wurtzite AlN doped with 16.7% B on the cation sites (film orientation (0001), 0% biaxial strain, Al40B8N48 simulation cell, one quasi-random structure) was studied in DFT-r2SCAN (remark: not checked against measurements), where its static dielectric constant perpendicular to c at fixed strain equals 8.73 and its ε33^S (static) equals 10.12. Within DFT-r2SCAN, the N-vacancy pair (NO–VO) in IGZO (#10) (cation-ordered structure, O site coordinated by 2 Ga + 2 Zn (mean distance 1.99 Å) and O site coordinated by 2 Ga + 2 Zn (mean distance 2.03 Å), total magnetic moment 1 μB for q = 0 and 0 μB for q = -1) (remark: one charge is never the lowest (negative U); one charge would lose its carrier to a band; from an extrapolated curve; such values missed their lab check) is found to have a relaxation energy in charge state -1, from the equilibrium geometry of charge state 0 of 0.80 eV and an electron–phonon coupling strength (Huang–Rhys factor) in charge state -1, from the geometry of charge state 0 of 31. One triplet O2 molecule in porous organosilicate glass (SiCOH) with a CH3:Si ratio of 2:3 (Si27C18O45H54 model) (at one supercell's bottleneck, with a closest O–H contact of 2.75 Å and its centre 2.62 Å from the nearest atom of the empty host) was studied in PBE0-D3(BJ) on r²SCAN+rVV10 geometries (remark: not checked against measurements; the glass is a bond-switching model; the search can miss sites where the gas takes an electron or reacts; a lower path may be missing; the top is approximate, as no saddle converged), where its activation energy of permeability (peak of the lowest-barrier path across the glass, gas-phase reference) equals -0.14 eV and its ETS − E_min for diffusion (TS: highest point of the easiest path through the glass, min: lowest-energy site) equals 0.03 eV. The recoil ejection of Hf from the surface of fluorinated monoclinic HfO2(001), with 7.6 bridging F per nm² (kick along the outward normal to the Hf atom, which has 4 Hf-O and 2 Hf-F bonds to the surface and lies 1.13 Å below the highest atom, 1.06 nm² cell at 0 K, one trajectory after a recoil of 17.35 eV) was studied in r²SCAN molecular dynamics (remark: may be off, as the trajectory didn't conserve energy well), where its net potential-energy increase ΔEp after 13.72 fs equals 2.18 eV, its net potential-energy increase ΔEp after 25.44 fs equals 3.91 eV, its net potential-energy increase ΔEp after 41.09 fs equals 5.84 eV, its net potential-energy increase ΔEp after 58.63 fs equals 7.76 eV, its net potential-energy increase ΔEp after 76.63 fs equals 9.80 eV and its net potential-energy increase ΔEp after 103.55 fs equals 10.63 eV. SiCl4 adsorbed on Si/Ti-terminated C54-TiSi2(131) (axes a < b < c) was studied in optB88-vdW//rev-vdW-DF2 (remark: the same calculation in rev-vdW-DF2 missed its lab check), where its adsorption energy ΔE_ads (exothermic negative) equals -0.89 eV and its ΔE_form with HCl, SiH4 and H2 gases as the energy reference equals -4.15 eV. Within ωB97M-V//ωB97X-D3(BJ), the gas-phase dissociation n-C3F7OCF=CF2⁺ → CF2CFOCF2CF2 + CF3⁺ (parent molecule: perfluoro(propyl vinyl ether)) (remark: not checked against measurements) is found to have a 0 K dissociation energy of 3.53 eV. The reaction Si-O + H2O → Si-OH + H-O of one molecule with one Si-O bond in organosilicate glass (SiCOH) with one methyl group to each Si (modelled as Si22C22O33H66) (lowest found in a search over such bonds) was studied in r²SCAN+rVV10 (remark: this method missed its lab check on reaction energies; the glass is a bond-switching model), where its reaction energy relative to the gas-phase molecule and the pristine glass (negative = exothermic) equals -0.59 eV. the dissociation of adsorbed IrCl2 into adsorbed IrCl and Cl on the Al/Ir-terminated IrAl(110) surface was studied in r²SCAN+rVV10//rev-vdW-DF2 (remark: the same calculation in rev-vdW-DF2 missed its lab check; only an estimate, as no saddle converged), where its activation barrier relative to the adsorbed reactant equals 0.45 eV. the loss of one F atom from adsorbed SiF4 to the W(110) surface, leaving SiF3* and F* was studied in harmonic transition-state theory on rev-vdW-DF2 (remark: this method missed its lab check on barriers; DFT didn't follow the whole path), where its log₁₀ of the forward rate constant kf (s⁻¹) at 200 °C equals 9.8, its log₁₀ of the forward rate constant kf (s⁻¹) at 300 °C equals 10.2, its log₁₀ of the forward rate constant kf (s⁻¹) at 400 °C equals 10.4, its log10 kb (s⁻¹ per site, unit coverages) at 300 °C equals 3.3 and its log10 γ at 300 °C, γ = reaction probability per gas-surface collision equals -3.0. Within scalar-relativistic MP2, an isolated pair of neutral S and Au atoms (lowest electronic state found, relative to the separate atoms) (remark: not checked against measurements) is found to have an interaction energy at a separation of 1 Å of 133.2 eV, an interaction energy at a separation of 1.1 Å of 81.97 eV, an interaction energy at a separation of 1.2 Å of 50.57 eV, an interaction energy at a separation of 1.3 Å of 30.79 eV, an interaction energy at a separation of 1.4 Å of 18.10 eV and an interaction energy at a separation of 1.5 Å of 9.911 eV. Within PBEsol on r²SCAN geometries, P on Hf's site at the I2 stacking fault on (0001) in Hf (P63/mmc) (remark: not checked against measurements) is found to have an E_seg at the site nearest the fault plane, negative for binding of -0.438 eV. Within rev-vdW-DF2, the reaction CHC* → CH* + C* on Si-terminated HfSi(210) (axes b < c < a) (remark: this method missed its lab check; the surface itself rearranges) is found to have an activation barrier relative to the adsorbed reactant of 1.55 eV. Within r²SCAN + T-matrix and Boltzmann transport, Al-site Ta (TaAl) in 2H-aluminum nitride (neutral charge state, spin moment 2 μB, defect density 1×10²⁰ cm⁻³, orientationally averaged) (remark: this method missed its lab check; leaves out scattering by the defect's spin or reorientation) is found to have a κL at 200 K of 129 W/m-K, a κL at 400 K of 86.9 W/m-K and a κL at 600 K of 65.5 W/m-K. hexafluoroacetylacetone (enol) adsorbed on amorphous SiO2 with 4.1 F per nm² (0.69 intact molecules per nm²) was studied in HSE06-D3//r²SCAN+rVV10 (remark: not checked against measurements; one small patch, and a learned potential made the glass; the surface is metastable, as it has a lower form), where its adsorbate binding energy Eb (more negative = stronger binding) equals -0.73 eV. Lu-substituted R3m InGaZnO4 (Zn-site fraction 6.25%, dopant density 7.7×10²⁰ cm⁻³) (Ga and Zn on separate crystal planes, periodically arranged neutral dopants, cell fixed to the undoped r2SCAN one, spin-orbit interaction omitted) was studied in DFT-r2SCAN (remark: not checked against measurements), where its EF − EC (undoped host with the same number of electrons in jellium) equals 1.003 eV. Within DFT-PBEsol, a cluster of 4 Rh atoms on the bare ZrN(100) surface (best structure from the search, no reaction with the substrate) (remark: the same calculation in r2SCAN+rVV10 missed its lab check) is found to have an Eb = [n E_adatom/slab − E_cluster/slab − (n − 1) E_slab]/n of 0.45 eV, an energy cost of splitting off one atom as an isolated adatom of 0.60 eV, an energy per metal atom referenced to the bulk phase of the metal of 0.99 eV, a cohesive energy per atom of the adsorbed cluster, including its bonding to the surface, vs. free atoms (positive = bound) of 5.68 eV and a ΔE of fission into supported clusters of size 2 and 2 of 0.50 eV. Within DFT-HSE06, CaNiGa2 (Cmcm) (r2SCAN structure, axes a < c < b) is found to have a specific Sharvin conductance, (111) plane of 0.612 ×10¹⁵ S/m². Within r²SCAN+rVV10, the reaction O-H* + Mo(NtBu)2(NMe2)2 → O-Mo(NtBu)2(NMe2)* + HNMe2 (Mo(NtBu)2(NMe2)2 = bis(tert-butylimido)bis(dimethylamido)molybdenum) on β-Si3N4(0001) with 6.0 × 10¹⁴ cm⁻² OH and 6.0 × 10¹⁴ cm⁻² NH (simulation cell cross-section 1.50 nm²) (remark: not checked against measurements; the slab has a lower form) is found to have a reaction energy from the separated reactants to the adsorbed products of -1.77 eV, an energy of the separated products relative to the separated reactants of -1.25 eV and a gaseous product desorption energy of 0.52 eV. Within r²SCAN+rVV10, a free-standing (100) slab of nonpolar orthorhombic (Pbcn) Hf0.5Zr0.5O2 with 4 cation layers (pristine surface, alternating planes of hafnium and zirconium, indexed using lattice parameters 4.9, 5.7 and 5.2 Å) (remark: not checked against measurements) is found to have an average bond distance in metal layer 1 counting inward from the surface (mean of top and bottom) of 2.018 angstrom and an average bond distance in metal layer 2 counting inward from the surface (mean of top and bottom) of 2.090 angstrom. Interstitial Cu (Cu_i) in α-tin monoxide (#129) was studied in r²SCAN+rVV10, where its Bader charge of the Cu atom in charge state +1 equals -0.11 e. Within harmonic transition-state theory on rev-vdW-DF2, the transfer of a 1,3-cyclohexadiene ligand from adsorbed Ru(C6H6)(chd) to the Ru(10-15) surface to leave adsorbed Ru(C6H6) (chd: 1,3-cyclohexadiene) (remark: this method missed its lab check on barriers; the barrier may be too low, as DFT didn't follow the whole path; DFT didn't follow the whole path) is found to have a log₁₀ of the forward rate constant kf (s⁻¹) at 200 °C of 9.8, a log₁₀ of the forward rate constant kf (s⁻¹) at 300 °C of 10.3, a log₁₀ of the forward rate constant kf (s⁻¹) at 400 °C of 10.7, a log10 kb (s⁻¹ per site, unit coverages) at 300 °C of -8.2 and a log10 γ at 300 °C, γ = reaction probability per gas-surface collision of 0.0. the (314) twinning boundary in β-phase Sn was studied in DFT-r2SCAN (remark: r2SCAN puts another bulk phase lower; a lower structure may exist; may depend on the cell's size), where its distance of closest approach between Sn atoms equals 2.93 angstrom. the gas-phase reaction Cu(allyl) → Cu + allyl was studied in a collision-limit estimate on PBE0-D3(BJ) (remark: not checked against measurements), where its upper-bound log10 k(p→∞) at 200 °C, with k in s⁻¹ equals -2.5, its upper-bound log10 k(p→∞) at 300 °C, with k in s⁻¹ equals 0.7 and its upper-bound log10 k(p→∞) at 400 °C, with k in s⁻¹ equals 2.9. Within optB88-vdW//rev-vdW-DF2, the loss of one H atom from adsorbed CH3CH2I to the Rh(111) surface, leaving CH3CHI* and H* (remark: the same calculation in rev-vdW-DF2 missed its lab check; only an estimate, as no saddle converged; further bonds break past the saddle; the top lies below the separated reactants or products) is found to have an activation barrier relative to the adsorbed reactant of 0.44 eV and an energy of the activated complex relative to the reactant in the gas phase of -0.88 eV.